Simulation summary

Compound  Space group  System  Theory  Remark  Result
C7BrF4N  Pna21  -  rVV10  doubtful  hole mass (harmonic mean over directions) 3.009 m_e
Ga3AlN4  P3m1  -1.6% uniaxial strain along [0001]  DFT (PBEsol)  -  hole mass (harmonic mean over directions) 0.575 m_e; energy relative to the unstrained cell 3.143 meV/atom; uniaxial stress, positive in tension -5.485 GPa
SrNb2O6  Pbcn, #60  -  r2SCAN meta-GGA  doubtful  hole mass (harmonic mean over directions) 2.820 m_e
hexagonal ZnTiO3  -  -1% uniaxial strain along [0001]  DFT (PBEsol)  doubtful  hole mass (harmonic mean over directions) 1.417 m_e
SO3  P21/c  -2% uniaxial strain along [001]  r2SCAN+D3(BJ)  -  hole mass (harmonic mean over directions) 3.169 m_e; energy relative to the unstrained cell 0.888 meV/atom; uniaxial stress, positive in tension -0.581 GPa
C18H12N2S2  P-1, #2  -  rVV10  -  hole mass (harmonic mean over directions) 1.471 m_e
CuGaSnSe4  I-4, #82  -  r2SCAN meta-GGA  -  hole mass (harmonic mean over directions) 0.406 m_e
Ca2PbBr6  P-31m, #162  -  r2SCAN+D3(BJ)  -  hole mass (harmonic mean over directions) 1.222 m_e; shear modulus (Hill average) 8.03 GPa; Young's modulus (Hill average) 20.58 GPa; elastic constant C11 38.51 GPa; elastic constant C12 11.17 GPa
Sb3Cl14Br  I4/m, #87  on the lattice of P3Cl14Br  r2SCAN meta-GGA  doubtful  hole mass (harmonic mean over directions) 6.710 m_e
La3Au3Bi2AsH3  R3, #146  -  WC  -  hole mass (harmonic mean over directions) 0.261 m_e
KMgBiI6  P312, #149  +1.5% biaxial strain in the (0001) plane, other dimensions held  r2SCAN meta-GGA  doubtful  hole mass (harmonic mean over directions) 2.372 m_e
GaAlSTeSe  P1, #1  -1.5% biaxial strain in the (100) plane, other dimensions held  rSCAN  -  hole mass (harmonic mean over directions) 0.583 m_e; energy relative to the unstrained cell 3.744 meV/atom; mean in-plane stress, positive in tension -1.366 GPa
C4H9NO4S  Pc, #7  -  r2SCAN+D3(BJ)  -  hole mass (harmonic mean over directions) 2.203 m_e
TiAsO4F  C2/m  on the lattice of HfAsO4F  DFT (PBEsol)  -  hole mass (harmonic mean over directions) 2.674 m_e
CH7N7O4  Pc, #7  -  r2SCAN+D4  doubtful  hole mass (harmonic mean over directions) 4.739 m_e
B8AsP3Sb4  C2  -  LAK  -  hole mass (harmonic mean over directions) 0.319 m_e